Computed values

Q: What does DFT (r2SCAN) give for NaLiZnS2 in P3m1 (temperature: 300)?
A: The lattice thermal conductivity in its best direction at 300 K by the Boltzmann equation in r2SCAN is 4.16 W/(m K), the lattice thermal conductivity in r2SCAN at 300 K in the worst direction is 1.85 W/(m K), the ratio of the lattice thermal conductivity in r2SCAN at 300 K in the best direction to that in the worst is 2.2, the mean lattice thermal conductivity with one isotope of each element at 300 K by the Boltzmann equation in r2SCAN is 3.45 W/(m K), the mean width of the phonons, as a share of their frequency, in r2SCAN at 300 K is 2.6 % and the share of the heat-carrying phonons' scattering that is by four-phonon collisions at 300 K by the Boltzmann equation in r2SCAN is 9 %.

Q: What does r2SCAN+rVV10 give for Ca3AsCl3 in Pm-3m?
A: The change of the mean refractive index with pressure is 13.67 10⁻³ per GPa, the largest stress-optic coefficient is 15.5 per TPa and the largest acousto-optic figure of merit for longitudinal sound is 8.43 10⁻¹⁵ s³/kg.

Task: estimate the DFT (r2SCAN) result for La2ZnSnO6 in R-3.
Answer: mean electron mass 0.56 m_e

Q: What does r2SCAN, of the electrons alone, at long wavelengths give for Ba2CdCl6 in P-62m?
A: The birefringence is 0.019 and the refractive index is 1.880.

Task: estimate the DFT (r2SCAN) result for AcPd3H in Pm-3m.
Answer: energy of formation -0.52 eV/atom

Task: estimate the r2SCAN+rVV10 result for SrAg2GeSe4 in I222.
Answer: density 5.72 g/cm³, energy above competing phases -7 meV/atom and cohesive energy 3.68 eV/atom

Task: estimate the r2SCAN+rVV10 result for ThRhGa in P-62m.
Answer: energy of formation -0.95 eV/atom

Q: What does DFT-PBE give for SrCaPd in Pnma (wavelength: 633, thickness: 10)?
A: The least plasma energy over polarisations is 2.58 eV, the reflectance at 633 nm is 60 %, the plasmonic quality −ε1/ε2 at 633 nm is 0.72, the lightness L* is 79, the redness a* is 0.00 and the yellowness b* is 17.